Formula, Space group, Theory, Result
Ba4CeS6, R-3c, HSE06, calculated direct band gap 2.58 eV; calculated E_g (with SOC) 2.46 eV
TiNb3Mo4, #47, r2SCAN, mean Bader basin volume V_Bader of Ti 10.4 Å^3; mean Bader basin volume V_Bader of Nb 15.1 Å^3; mean Bader basin volume V_Bader of Mo 18.9 Å^3
CsNaCeF6, #163, r2SCAN, mean Bader basin volume V_Bader of Cs 38.5 Å^3; mean Bader basin volume V_Bader of Na 8.3 Å^3; mean Bader basin volume V_Bader of Ce 16.1 Å^3; mean Bader basin volume V_Bader of F 19.0 Å^3
Na3Sc3SnSe8, #166, r²SCAN+rVV10, E_f -1.55 eV atom⁻¹
Na3CrV2S6, #12, r2SCAN, magnetization 0.38 T
Ag2AuGeTe4, #121, r²SCAN+rVV10, bare Drude plasma energy 2.86 eV; smallest principal Drude plasma energy ħω_p 2.75 eV; position of the lowest plasmon resonance 13.57 eV; solar absorptance of an opaque sample 66 %; luminous transmittance of a 10 nm thick film 62 %; hyperbolic bandwidth 0.00 eV
Ca4IrZn3, #25, r2SCAN, number of 5d electrons per iridium atom in filled states 8.8; Ir 5d-band center vs. E_F (occupied states) -1.91 eV; number of 3d electrons per zinc atom in filled states 10; Zn 3d-band center vs. E_F (occupied states) -7.35 eV
KFe2PdBr8, #8, r²SCAN+U+rVV10, electron effective mass m_n* (density of states) 5.5 mₑ; effective conduction band density of states (300 K) 3.2e+20 per cm³; separation between the lowest conduction band and the next one of the same spin 0.23 eV; spin splitting between the conduction band edges 0.04 eV; valence-band hole effective mass 3.3 mₑ; valence-band density-of-states effective mass 2.7 mₑ
ordered Mg0.2Hg0.8S, #156, r²SCAN+rVV10, ab-plane effective electron mass 0.054 mₑ; effective mass of electrons along the crystallographic c axis 0.13 mₑ
Nb2Mo4Si5, #72, r2SCAN, cell volume per atom 14.6 A^3/atom
Zr4IrAu, #216, r2SCAN, density of states at the Fermi energy 0.76 per eV per atom
Ca3CuAl3Si2, #189, r2SCAN, electric field gradient V_zz at Ca -0.81 ×10²¹ V/m²; calcium electric field gradient (EFG) asymmetry parameter 0.82; Ca NQCC (absolute value) 0.795 MHz; highest ν_NQR(Ca) 0.158 MHz; electric field gradient V_zz at Cu 1.69 ×10²¹ V/m²; copper electric field gradient (EFG) asymmetry parameter 0.00
Pd3Cu2Ag, #123, r2SCAN, shear modulus G 39.6 GPa; Young's modulus of elasticity 110 GPa; Poisson's ratio 0.39; ρ_calc 10.8 g/cm3; K 160 GPa; Ranganathan–Ostoja-Starzewski anisotropy index 5.9
lithium sodium tetraborate (NaLiB4O7), #43, r2SCAN, mean net atomic charge of Na from Bader analysis 0.90 e; mean net atomic charge of Li from Bader analysis 0.91 e; mean net atomic charge of B from Bader analysis 2.43 e; mean net atomic charge of O from Bader analysis -1.64 e
Ra2CmTaO6, #225, r2SCAN, fully spin-polarised energy range at the top of the valence band 1.23 eV; opposite-spin conduction band edge above the CBM 0.28 eV
MgBe2S3, Cc, GW (G0W0 from r²SCAN), calculated direct band gap 5.22 eV; quasiparticle weight at the valence band maximum 0.80; renormalisation factor Z at the conduction-band minimum 0.83